{"compound": "GaFeCo2", "space_group": "Fm-3m", "method": "PBEsol", "average phonon-limited current spin polarization [%]": 89, "max. current spin polarization P_max over all directions (e–ph scattering only) [%]": 89, "absolute value of the average spin polarisation of the phonon-limited current [%]": 89, "minimum eigenvalue of the electron-phonon resistivity tensor ρe-ph at 300 K [uOhm cm]": 6.09}
{"compound": "Co5Fe12Y2", "space_group": "R-3m", "method": "PBEsol", "average phonon-limited current spin polarization [%]": 88, "max. current spin polarization P_max over all directions (e–ph scattering only) [%]": 90, "absolute value of the average spin polarisation of the phonon-limited current [%]": 88, "minimum eigenvalue of the electron-phonon resistivity tensor ρe-ph at 300 K [uOhm cm]": 81.71}
{"compound": "Ni2Co", "space_group": "Immm", "method": "PBEsol", "average phonon-limited current spin polarization [%]": 88, "max. current spin polarization P_max over all directions (e–ph scattering only) [%]": 92, "absolute value of the average spin polarisation of the phonon-limited current [%]": 88, "minimum eigenvalue of the electron-phonon resistivity tensor ρe-ph at 300 K [uOhm cm]": 1.74}
{"compound": "Co7Fe", "space_group": "Fm-3m", "method": "PBEsol", "average phonon-limited current spin polarization [%]": 93, "max. current spin polarization P_max over all directions (e–ph scattering only) [%]": 93, "absolute value of the average spin polarisation of the phonon-limited current [%]": 93, "minimum eigenvalue of the electron-phonon resistivity tensor ρe-ph at 300 K [uOhm cm]": 2.46}
{"compound": "GaCoFe14", "space_group": "Cmmm", "method": "PBEsol", "average phonon-limited current spin polarization [%]": 49, "max. current spin polarization P_max over all directions (e–ph scattering only) [%]": 58, "absolute value of the average spin polarisation of the phonon-limited current [%]": 49, "minimum eigenvalue of the electron-phonon resistivity tensor ρe-ph at 300 K [uOhm cm]": 16.17}
{"compound": "Ni5Mn2Ge", "space_group": "Pbam", "method": "PBEsol", "average phonon-limited current spin polarization [%]": 77, "max. current spin polarization P_max over all directions (e–ph scattering only) [%]": 83, "absolute value of the average spin polarisation of the phonon-limited current [%]": 77, "minimum eigenvalue of the electron-phonon resistivity tensor ρe-ph at 300 K [uOhm cm]": 10.70}
{"compound": "Co8FeHf3", "space_group": "R3m", "method": "PBEsol", "average phonon-limited current spin polarization [%]": 56, "max. current spin polarization P_max over all directions (e–ph scattering only) [%]": 71, "absolute value of the average spin polarisation of the phonon-limited current [%]": 56, "minimum eigenvalue of the electron-phonon resistivity tensor ρe-ph at 300 K [uOhm cm]": 66.49}
{"compound": "Ni4Fe5", "space_group": "I4/mmm", "method": "PBEsol", "average phonon-limited current spin polarization [%]": 98, "max. current spin polarization P_max over all directions (e–ph scattering only) [%]": 98, "absolute value of the average spin polarisation of the phonon-limited current [%]": 98, "minimum eigenvalue of the electron-phonon resistivity tensor ρe-ph at 300 K [uOhm cm]": 2.96}
{"compound": "D03 Fe3Ge", "method": "PBEsol", "average phonon-limited current spin polarization [%]": 60, "max. current spin polarization P_max over all directions (e–ph scattering only) [%]": 60, "absolute value of the average spin polarisation of the phonon-limited current [%]": 60, "minimum eigenvalue of the electron-phonon resistivity tensor ρe-ph at 300 K [uOhm cm]": 11.14}
{"compound": "RhFe2Ge", "space_group": "F-43m", "method": "PBEsol", "average phonon-limited current spin polarization [%]": 58, "max. current spin polarization P_max over all directions (e–ph scattering only) [%]": 58, "absolute value of the average spin polarisation of the phonon-limited current [%]": 58, "minimum eigenvalue of the electron-phonon resistivity tensor ρe-ph at 300 K [uOhm cm]": 18.54}